DFT results

With r2SCAN meta-GGA, we obtain for cubic Ir2GaSi (iridium gallium silicide) in Fm-3m, No. 225 a largest local moment of 0.42 Bohr magnetons, a magnetisation μ_0M of 0.19 T, a magnitude of the spin polarization at the Fermi level of 58 % and a magnetic energy difference ΔE = E_other − E_FM (lowest-energy other order) of 27 meV per magnetic atom.

With r²SCAN+rVV10, we obtain for C15 CaIr2 in Fd-3m a largest local moment of 0.23 Bohr magnetons, a magnetisation μ_0M of 0.10 T, a magnitude of the spin polarization at the Fermi level of 4 % and a magnetic energy difference ΔE = E_other − E_FM (lowest-energy other order) of 4 meV per magnetic atom.

Calculations on Mn2In2O7 in Fd-3m with r²SCAN+U yield a largest local moment of 2.68 Bohr magnetons and a magnetisation μ_0M of 0.61 T.

With r2SCAN meta-GGA, we obtain for LuCo2B2C in I4/mmm a largest local moment of 0.95 Bohr magnetons, a magnetisation μ_0M of 0.00 T, a magnitude of the spin polarization at the Fermi level of 0.0 % and a magnetic energy difference ΔE = E_other − E_FM (lowest-energy other order) of -29 meV per magnetic atom.

With r²SCAN+rVV10, we obtain for C15 HfZn2 in Fd-3m a largest local moment of 0.60 Bohr magnetons, a magnetisation μ_0M of 0.25 T, a magnitude of the spin polarization at the Fermi level of 5 % and a magnetic energy difference ΔE = E_other − E_FM (lowest-energy other order) of 39 meV per magnetic atom.

With r2SCAN meta-GGA, we obtain for tetragonal Li-Ni-Zn compound Li4Ni3Zn3 in P4/mmm, No. 123 (remark: the magnetic order is undecided) a largest local moment of 0.30 Bohr magnetons, a magnetisation μ_0M of 0.02 T, a magnitude of the spin polarization at the Fermi level of 7 % and a magnetic energy difference ΔE = E_other − E_FM (lowest-energy other order) of 0.1 meV per magnetic atom.

With r²SCAN+U, we obtain for rhombohedral MgMn2F6 (magnesium manganese fluoride) in R-3, No. 148 (remark: the magnetic order is undecided) a largest local moment of 4.20 Bohr magnetons, a magnetisation μ_0M of 0.86 T and a magnetic energy difference ΔE = E_other − E_FM (lowest-energy other order) of 0.1 meV per magnetic atom.

Calculations on Bi2NiMnO6 in R3 with r²SCAN+U yield a largest local moment of 2.75 Bohr magnetons, a magnetisation μ_0M of 0.49 T and a magnetic energy difference ΔE = E_other − E_FM (lowest-energy other order) of 18 meV per magnetic atom. When Bi2NiMnO6 (monoclinic double perovskite, C2) is measured, the saturation moment per atom is 0.41 μB (ceramic, 5 K, magnetic hysteresis loop).